## bare W(110), reaction HfCp(NMe2)3 → Hf(C5H5)(NMe2)2* + NMe2* (HfCp(NMe2)3 = (cyclopentadienyl)tris(dimethylamido)hafnium) at a full inhibitor layer of ethanol (bound by EtOH → C2H5O* + ½ H2; 6.7 per nm²), less one molecule per cell,, 1.48 nm² cell
r2SCAN+rVV10 results
remark: an unconfirmed saddle; the reference layer relaxed to a lower form
Bader net atomic charge of the reacting W at the saddle point: 0.71 e
Bader net atomic charge of the reacting Hf at the saddle point: 2.20 e
Bader net atomic charge of the reacting N at the saddle point: -1.18 e